Calculated properties

formula; case; theory; remark; shortest bond from adsorbate B to surface Mo [angstrom]; shortest bond from adsorbate Cl to surface Mo [angstrom]; largest B-Cl bond length change, adsorbed minus free molecule [angstrom]
BCl3 adsorbed on bare Mo(110); coverage 0.89 per nm², intact; r2SCAN+rVV10; at best metastable, as a reacted form is lower in r2SCAN+rVV10; 2.36; 2.55; 0.153